Calculated properties

crystal & system & method & remark & vertical ionization energy from occupied level 43 (counted from the HOMO, degenerate levels as one) [eV] & vertical ionization energy from occupied level 44 (counted from the HOMO, degenerate levels as one) [eV] & vertical ionization energy from occupied level 45 (counted from the HOMO, degenerate levels as one) [eV] \\
\hline
gaseous Ni(OH)(dmamp) & name: (1-dimethylamino-2-methyl-2-propoxo)(hydroxo)nickel & G0W0@ωB97X-D3(BJ)//ωB97X-D3(BJ) & not checked against measurements & 28.8 & 28.9 & 29.7 \\